First-principles data

When tetragonal V2CoRh (space group P4/mmm, no. 123) is calculated with r2SCAN + SOC, the anisotropy constant K is 0.10 MJ/m³ and the E_MAE is 0.032 meV per magnetic atom.
When a random solid solution of Rh0.062Ge0.938Se (space group Pnma, no. 62) is calculated with r2SCAN+rVV10 (remark: The cell didn't keep the structure that is given, since its layers have bonded to each other (one Rh-Se contact between them has closed from 3.36 to 2.47 Å), so its values are those of a distorted form), the average magnitude of the local Rh spin moment (atomic spheres) is 0.46 Bohr magnetons.